- ordered Cd0.5Zn0.5Te in I-42d: DD-r2SCANH with spin-orbit coupling theoretical bandgap 1.80 eV
- ordered Hg0.25Cd0.75Se in P-4m2: HSE theoretical bandgap 1.04 eV
- Mn4Co8Ga3As in R-3m: r²SCAN ΔE for the lowest-energy site swap of two unlike atoms -0.41 eV
- CaY2O4 in Fd-3m: r2SCAN+U, scaled to measurement Mn²⁺ luminescence energy from r2SCAN+U 2.72 eV
- cadmium pyrovanadate (Cd2V2O7) in Fd-3m, (1 1 1) slab: r²SCAN (remark: perhaps lowered by a distortion) surface energy γ 1.15 J m⁻²
- Li2TeS3 in P21/c, (012) surface: r²SCAN surface energy γ 0.22 J m⁻²
- Ag3AsTe2S2 in C2: HSE theoretical bandgap 1.09 eV
- Y4Ni3Zn in Pm, (211) surface, no spin: r²SCAN surface energy γ 1.22 J m⁻²
- cubic double perovskite barium zinc tungstate: r2SCAN for the defects, against the other code's G0W0 band edges p-type doping limit above the G0W0 VBM 1.59 eV, E_CBM(G0W0) − E_F at the n-type doping limit 0.69 eV
- zincblende magnesium telluride, Li_Mg defect: derived from HSE06, and from the study of a defect (r2SCAN+rVV10, against HSE06's band edges, with one trapped carrier's self-interaction removed) depth of the dopant acceptor level from the nearest band edge 0.81 eV
- CaHf15Si16 in Cm: r²SCAN formation energy from the elements -0.80 eV atom⁻¹
- Ac2SnTe in I4_1/amd, V_Te^{0} defect: r2SCAN+rVV10 change in net magnetic moment per vacancy 0.00 Bohr magnetons
- Zr36CrGe17N18 in P-6m2: r²SCAN mass density 7.00 g/cm3, energy above the convex hull of competing phases 160 meV atom⁻¹, cohesion energy 6.26 eV atom⁻¹, electronic density of states at the Fermi level N(E_F) 0.42 per eV per atom
- Sn8WO12(SO4)7 in C2: r2SCANh cell volume per atom 13.5 Å^3/atom
- TiTaC2 in R-3m: r²SCAN formation energy from the elements -0.89 eV atom⁻¹
- In2SnBi2 in C2/m: r2SCAN+rVV10 bulk elastic modulus 46 GPa